| crystal | space group | theory | calculated density [g/cc] | energy above the convex hull of competing phases [meV/atom] | atomization energy per atom [eV per atom] | density of states at the Fermi energy [per eV per atom] |
|---|---|---|---|---|---|---|
| NiPt$_6$Al | P4/mmm, tetragonal | r²SCAN | 18.05 | 24 | 5.67 | 0.63 |